- isolated Cs atom on defective free-standing ML 1T-TiS$_2$ (one V_S, upper S sublayer): rev-vdW-DF2 on r²SCAN+rVV10 geometries (remark: the same calculation in r2SCAN+rVV10 missed its lab check) E$_{ads}$ at the most favorable site, referenced to the isolated atom, positive for binding 3.36 eV, E$_{TS}$ (through-sheet penetration, free atom = 0) 2.54 eV, most favorable site energy, adatom on the perfect sheet as reference 0.04 eV, ΔE$_{TS}$ for passing through the sheet (ref. adatom on pristine sheet) 5.94 eV
- Y_Hf defect in an a-HfO$_2$/a-SiO$_2$ stack between TiN(001) electrodes with 1.7 surplus O/nm², site 2.6 Å from the electrode's outer plane (interface 1, amorphous HfO$_2$), 1 N + 6 O neighbours, 8.6×10¹³ /cm²: LAK (remark: one site in one model; includes a wider rearrangement of the stack; not checked against measurements) E$_f$ at the electrode's Fermi level vs. hcp Y and hcp Hf -0.31 eV
- the reaction SiH3CH3* → CH3* + SiH3* on Si-terminated TaSi2(10-12) precovered with 6.5 I per nm², 1.53 nm² cell: optB88-vdW//rev-vdW-DF2 (remark: the same calculation in rev-vdW-DF2 missed its lab check on clean surfaces' barriers; the surface itself rearranges; the layer rearranges into a higher form than its reference, and a lower one may exist; an adsorbed state may be short-lived; the barrier may be far too high, as the path may not begin at the reactant's lowest pose; the search may have missed a lower arrangement of the layer; only an estimate, as no saddle converged) reverse reaction barrier with respect to separately adsorbed products 0.52 eV
- SiH$_4$* → SiH$_3$* + H* on Si-terminated tetragonal WSi$_2$(112) with 7.2 preadsorbed Si atoms/nm², supercell area of 1.24 nm²: r²SCAN+rVV10//rev-vdW-DF2 (remark: not checked against measurements; the surface itself rearranges; an adsorbed state may be short-lived) ΔE of reaction with adsorbates at infinite separation -1.13 eV